Pd12AgAl3 [P4/mmm] | r²SCAN | per-atom electron population of the occupied Pd(4d) states: 9.3 | Pd 4d-band center vs. E_F (occupied states): -2.73 eV | per-atom electron population of the occupied Ag(4d) states: 9.8 | Ag 4d-band center vs. E_F (occupied states): -4.49 eV | per-atom electron population of the occupied Al(3p) states: 1.9 | Al 3p-band center vs. E_F (occupied states): -3.94 eV
CsCo2Se2 [I4/mmm] | r²SCAN | Bader partial charge averaged over Cs sites: 0.77 e | Bader partial charge averaged over Co sites: 0.56 e | Bader partial charge averaged over Se sites: -0.94 e
La₃Ag₂Sn₄ [C2/m, #12] | r²SCAN | reflectivity at 450 nm: 44 % | reflectivity at 550 nm: 48 % | reflectivity at 633 nm: 52 % | reflectivity at 650 nm: 52 %
Sc5Zr2 [C2/c] | r²SCAN | maximum sphere-projected spin moment: 0.26 Bohr magnetons